DFT results

monoclinic Cu2YO4 in C2/c, monoclinic
functional: r2SCAN
DOS effective mass md* of the conduction band: 1.6 m₀
Nc at 300 K: 4.9e+19 cm⁻³
ΔE to next CB (same spin): 0.49 eV
hole effective mass mp*: 5.2 m₀
density of states effective mass of holes: 7.5 m₀
effective density of states in the valence band at 300 K: 5.2e+20 cm⁻³